Simulation summary

HfGeSi2O8 [P3] by HSE06@PBE → theoretical band-gap energy 6.43 eV
In₃Al₂N₂P₃ [R3m] by HSE → theoretical band-gap energy 0.00 eV